Q: What does HSE06 give for a Ge monovacancy (V$_{\mathrm{Ge}}$) in alpha-quartz germania (spin state with total moment 0 μB for defect charge -2 and 1 μB for defect charge -3, metastable form of the defect at charge -2) (remark: a lower electronic state was found; one charge is never the lowest (negative U); an unsure charge correction; such energies were too low in their lab check)?
A: The vertical excitation energy from the defect level to the CBM, initial charge state -3 is 5.19 eV and the E$_{em}$ for hole capture at q = -3 (vertical, if radiative) is 0.39 eV.

Q: What does r2SCAN+rVV10 give for interfacial Ti in a coherent heterostructure of Cu(111) and two h-BN layers (most stable interstitial site that displaces no host atom, one solute atom per 0.66 nm², matched at 1:1 surface cells, rotated by 0°, BN strained by 0.7% and 0.7%) (remark: not checked against measurements; an idealized interface, with no sites tried inside the BN)?
A: The energy of the segregated solute minus that of the solute on a substitutional site in bulk Cu is 1.25 eV.

Q: What does HSE06 give for a Cu–Y defect pair (Cu$_{\mathrm{i}}$–Y$_{\mathrm{Hf}}$) in baddeleyite-type hafnia (charge +1, spin 1/2, about C1 symmetry, nucleus: Y with 7 O at 2.16 to 2.34 Å, part of the defect, 3.0 Å from the atom with the most spin) (remark: hardly checked against measurements for such a metal; the isotropic part lacks core polarization)?
A: The yttrium-89 principal hyperfine coupling closest to zero is 1.04 MHz, the ⁸⁹Y hyperfine A-tensor eigenvalue of second-largest magnitude is 1.09 MHz and the ⁸⁹Y principal hyperfine coupling constant (largest in magnitude) is 1.21 MHz.

Task: estimate the r²SCAN result for an O atom (bonded to 2 Ga and 1 Zn; 3.59 Å from the defect) at interstitial H (charge +1; as a hydroxyl; nearest metals Zn at 2.5 Å, In at 2.7 Å, Zn at 3.0 Å, Zn at 3.1 Å and Ga at 3.4 Å) in low-density amorphous InGaZnO$_{4}$ (5.24 g/cm³) (remark: such values missed their lab check; a learned potential made the glass; includes a lasting rearrangement of the glass).
Answer: C_Q (e²qQ/h) of ¹⁷O 3.52 MHz and EFG asymmetry parameter η 0.63

Q: What does HSE06-D3(BJ)//r2SCAN+rVV10 with a CCSD(T) cluster correction give for the etch step (*O)3SiF + HF(g) + iPrOH(g) → (*O)2SiF2 + *OH + CH3(CH(CH3)(OH))(g) (HF breaking the Si-O back bond, with iPrOH as the proton's relay) on amorphous SiO$_{2}$ with a surface OH density of 4.1 nm⁻² (at the Si atom initially bonded to one F (1.58 Å) and three O (1.60, 1.61, 1.63 Å), 1.61 Å bond cleaved, 1.45 nm² surface cell) (remark: r2SCAN+rVV10 missed its lab check on barriers; a higher saddle may lie on the way; one patch of a glass that a learned potential made; one site of one small amorphous model; the reference surface relaxed to a lower form; the surface is metastable, as it has a lower form)?
A: The activation energy from the adsorbed state is 1.21 eV.

Task: estimate the r2SCAN+rVV10 result for the reaction H(g) + CH3* → CH2* + H2(g) (abstraction by a radical) at a surface C atom on otherwise hydrogen-terminated diamond(110) (neighbouring C site occupied by H, cell area 1.07 nm²) (remark: not checked against measurements).
Answer: ΔE$_{ads}$ before reaction (negative if bound) -0.18 eV, E(separated products) − E(separated reactants) -0.61 eV, reaction energy from separated reactants to adsorbed products, before desorption -0.67 eV and desorption energy of the gas-phase product 0.05 eV

Task: estimate the r2SCAN ΔSCF on r2SCAN+rVV10 geometries result for a C atom (in C4H10O3P; bonded to 3 H and C) of reacted BuPO3H2 (split into C4H10O3P (on Ti) and H (on Ti)) on clean (100)-oriented TiN surface (θ = 0.56 nm⁻²) (remark: not checked against measurements; other products may be lower; the hole is probably overscreened in this small cell; a charge-transfer final state, so the main line may lie higher).
Answer: core-level C 1s binding-energy shift (relative to C bonded to 3 H and C in gaseous BuPO3H2, after adding the adsorbate-free surface's work function) -1.55 eV and final-state (screening) part of the C 1s shift (relative to C bonded to 3 H and C in gaseous BuPO3H2, after adding the adsorbate-free surface's work function) -0.87 eV

Q: What does rev-vdW-DF2 give for PtSSe on HfS$_{2}$ with the Se plane at the interface (Se-Pt-S upward), midway between AbC AcB and AbC BaC stacking (atomic planes listed from the bottom, A/B/C for anions, layers strained to share one in-plane unit cell) (remark: not checked against measurements)?
A: The electrostatic potential difference (vacuum above minus vacuum below) is -720.3 mV.

Q: What does ωB97M-V/C-PCM//B3LYP-D4 give for the aqueous reaction H2O + Sn(OH)3(NHSnF3) → Sn(OH)3(NH2) + SnF3(OH) (undissociated molecules at 1 mol/L in pure water, no explicit solvent) (remark: checked against only a few measurements)?
A: The reaction free energy at 25 °C is -8.9 kJ/mol.

Task: estimate the BEEF-vdW on rev-vdW-DF2 geometries result for an ordered monolayer of the thiol C7H8S (R-SH → RS* + H*, R = benzyl, H* on a surface anion) on unfunctionalized GaN(10$\bar{1}$0) (3.04 molecules/nm², 1 per cell) (remark: this kind of calculation missed its lab check; such changes were mostly too negative).
Answer: WF shift vs. uncoated substrate (flat-band vacuum-level step) -1.03 eV

Q: What does DD-PBE0 on HSE06 geometries give for Tc on Sn's site in rutile SnO2 (P42/mnm) (charge +2, spin 1/2, about D2h symmetry, nucleus: Sn with 6 O at 2.04 to 2.14 Å, 3.21 Å from the atom with the most spin, mean of 2 alike)?
A: The local spin population from Voronoi analysis is 0.017 electrons.

Q: What does r2SCAN-D4/SMD//B3LYP-D4 give for W-O bond breaking by F⁻(aq) in WO$_{3}$ modeled as a WO$_{2}$(OH)-OWO$_{2}$OH cluster (4 additional explicit H₂O, etchant at 1 mol L⁻¹, path starting with binding of the new group at the metal center) (remark: this method missed its lab check; the metal has fewer neighbors than in many solids, so may react far more easily than its film; the metal may hold too few waters; ωB97M-V's barriers on metals are below measured ones; forms with a further bridge, which can be much lower, were left out)?
A: The free energy of activation ΔG$_{act}$ (25 °C, max. rise from reactants or any prior minimum) is 39.6 kJ/mol and the log10 of the per-bond transition state theory rate in s⁻¹ at 25 °C in 1 M etchant is 5.9.

Q: What does DD-r2SCAN give for a vacancy–C defect pair (V$_{\mathrm{O}}$–C$_{\mathrm{Al}}$) in α-aluminum oxide (spin state with total moment 0 μB for defect charge +1 and 1 μB for defect charge 0, metastable form of the defect at charge +1) (remark: it has rearranged away from the named sites; one charge is never the lowest (negative U); such values missed their lab check)?
A: The photon energy of vertical emission on electron capture at charge +1, if radiative is 3.34 eV, the vertical excitation energy from the defect level to the CBM, initial charge state 0 is 7.13 eV, the E$_{em}$ for hole capture at q = 0 (vertical, if radiative) is 3.02 eV and the vertical photoionization energy for hole emission from charge state +1 is 6.81 eV.

Task: estimate the RPBE//r2SCAN+rVV10 result for the removal of one surface atom as TiCl4(g) on initially bare tetragonal SrTiO3(001), TiO2-ended, after adsorbing 7.4 HCl per nm² (1.21 nm² cell) (remark: not checked against measurements; a rebuilt layer, which a real surface needn't reach; an upper bound).
Answer: E$_{rem}$, lowest value among the sites found, any ligands sourced from the surface 1.95 eV

Q: What does rev-vdW-DF2 give for the reaction Co(acac)2(g) + BH3(g) → Co(s) + BH2OC(CH3)(CHC(CH3)(O))(g) + 2 C2H4(g) + CO2(g) (acac: acetylacetonate) (remark: this method missed its lab check, putting depositions too far uphill)?
A: The electronic contribution to the reaction energy is -1.13 eV, the reaction Gibbs energy at 200 °C with all gaseous species at partial pressures of 1 bar is -2.68 eV, the reaction Gibbs energy at 300 °C with all gaseous species at partial pressures of 1 bar is -2.99 eV and the reaction Gibbs energy at 400 °C with all gaseous species at partial pressures of 1 bar is -3.29 eV.

Task: estimate the ωB97M-V//ωB97X-D3(BJ) result for the reactant complex of the gas-phase insertion WBr5 + SiCl2 → W(SiBrCl2)Br4 (doublet) (remark: not checked against measurements; strong spin-orbit coupling is left out).
Answer: H − H(separated reactants) at 298 K -50.0 kJ/mol